DFT results

1. C₃₂H₁₆B₂Co₂O₈ (P-1, No. 2): HSE06 hybrid DFT computed smallest direct gap 2.717 eV
2. Rb₅CuBiSb (R3m, No. 160): r2SCAN meta-GGA computed smallest direct gap 1.028 eV